According to LAK on r2SCAN geometries, an O atom (bonded to 1 In, 1 Ga and 1 Zn; 3.74 Å from the defect) at interstitial H (charge -1; as a hydroxyl; nearest metals Zn at 2.4 Å, Zn at 2.4 Å, Zn at 2.5 Å, Zn at 2.5 Å and Ga at 2.6 Å) in low-density a-InGaZnO4 (ρ = 4.75 g/cm³) (remark: such values missed their lab check; a learned potential made the glass; it may ionize in a larger cell; metals trap two of the electrons, and in HSE06 such forms are almost never as stable as charge +1) has a quadrupole coupling C_Q of ¹⁷O of 4.89 MHz.